DFT results

Pd5Pt2Fe3 (P4/mmm, no. 123), with the lattice vectors of Fe3Pt2Ni5 | r2SCAN meta-GGA | spin polarisation in the vicinity of the Fermi level: -37.38 % | highest spin moment of any atom: 3.045 μB
LiPrS2 (R-3m) | TM | spin polarisation in the vicinity of the Fermi level: 100 % | highest spin moment of any atom: 1.909 μB
Cs2VCl5Br (I4mm) | vdW-DF2 | spin polarisation in the vicinity of the Fermi level: 100 % | highest spin moment of any atom: 1.052 μB
Al5RhNiCo2Ru (Amm2, no. 38) | HSE06 hybrid DFT | spin polarisation in the vicinity of the Fermi level: 15.84 % | highest spin moment of any atom: 1.244 μB